First-principles data

Within PBEsol + SOC, PtGa in P213 is found to have a median phonon energy weighted by contribution to the resistivity at 77 K of 9.7 meV.
PtZn3 in I4/mmm was studied in r²SCAN, where its median phonon energy weighted by contribution to the resistivity at 77 K equals 8.8 meV.
Within PBEsol + SOC, Ag2Au3 in I4/mmm is found to have a median phonon energy weighted by contribution to the resistivity at 77 K of 9.8 meV.
Within r²SCAN, La2Pd6Zn in P-3m1 is found to have a median phonon energy weighted by contribution to the resistivity at 77 K of 10 meV.
B2 RuGa in Pm-3m was studied in r²SCAN, where its median phonon energy weighted by contribution to the resistivity at 77 K equals 14 meV.
SrCuSn2 in Cmcm was studied in PBEsol + SOC, where its median phonon energy weighted by contribution to the resistivity at 77 K equals 5.8 meV.
Within PBEsol + SOC, TaW7 in P4/mmm is found to have a median phonon energy weighted by contribution to the resistivity at 77 K of 20 meV.
Rh6Sn5B2 in P-62m was studied in PBEsol + SOC, where its median phonon energy weighted by contribution to the resistivity at 77 K equals 14 meV.
1T-tantalum carbosulfide was studied in PBEsol + SOC, where its median phonon energy weighted by contribution to the resistivity at 77 K equals 13 meV.
TaRu3 in Pm-3m was studied in r²SCAN, where its median phonon energy weighted by contribution to the resistivity at 77 K equals 15 meV.
SrAu2 in Imma was studied in PBEsol + SOC, where its median phonon energy weighted by contribution to the resistivity at 77 K equals 6.6 meV.
Ba2Bi3 in Immm was studied in PBEsol + SOC, where its median phonon energy weighted by contribution to the resistivity at 77 K equals 6.4 meV.
YNiIn2 in Cmcm was studied in r²SCAN, where its median phonon energy weighted by contribution to the resistivity at 77 K equals 12 meV.
Within r²SCAN, Sr4Rh in Cmce is found to have a median phonon energy weighted by contribution to the resistivity at 77 K of 7.9 meV.
VWMo6 in P4/mmm was studied in r²SCAN, where its median phonon energy weighted by contribution to the resistivity at 77 K equals 23 meV.
Ba2TaO4 in I4/mmm was studied in PBEsol + SOC, where its median phonon energy weighted by contribution to the resistivity at 77 K equals 13 meV.
Within r²SCAN, Ta2V3Si in P63/mmc is found to have a median phonon energy weighted by contribution to the resistivity at 77 K of 14 meV.
Within r²SCAN, ScCo2Si2 in I4/mmm is found to have a median phonon energy weighted by contribution to the resistivity at 77 K of 20 meV.
Within r²SCAN, SmAuSb2 in P4/nmm is found to have a median phonon energy weighted by contribution to the resistivity at 77 K of 11 meV.
La3As2Te in P-3m1 was studied in PBEsol + SOC, where its median phonon energy weighted by contribution to the resistivity at 77 K equals 14 meV.
Within r²SCAN, Ni3In2S2 shandite is found to have a median phonon energy weighted by contribution to the resistivity at 77 K of 13 meV.
Within PBEsol + SOC, Nb3Ir in Pm-3n is found to have a median phonon energy weighted by contribution to the resistivity at 77 K of 17 meV.
Bi2AsTe in R-3m was studied in PBEsol + SOC, where its median phonon energy weighted by contribution to the resistivity at 77 K equals 8.4 meV.
HfTiB4 in P6/mmm was studied in PBEsol + SOC, where its median phonon energy weighted by contribution to the resistivity at 77 K equals 22 meV.
Ti2GeSi3 in Pmmn was studied in r²SCAN, where its median phonon energy weighted by contribution to the resistivity at 77 K equals 21 meV.
Within r²SCAN, Mg2Zr3Pd3 in P63/mcm is found to have a median phonon energy weighted by contribution to the resistivity at 77 K of 12 meV.
alpha-neptunium was studied in PBEsol + SOC, where its median phonon energy weighted by contribution to the resistivity at 77 K equals 12 meV.
Within r²SCAN, LaNi4Si in Cmmm is found to have a median phonon energy weighted by contribution to the resistivity at 77 K of 15 meV.
Within r²SCAN, HoCd3 in Cmcm is found to have a median phonon energy weighted by contribution to the resistivity at 77 K of 8.7 meV.
Within r²SCAN, MAX-phase Mo2GaC is found to have a median phonon energy weighted by contribution to the resistivity at 77 K of 17 meV.
Within r²SCAN, B2 LaMg in Pm-3m is found to have a median phonon energy weighted by contribution to the resistivity at 77 K of 7.7 meV.
Within PBEsol + SOC, Zr5Sn3B in P63/mcm is found to have a median phonon energy weighted by contribution to the resistivity at 77 K of 12 meV.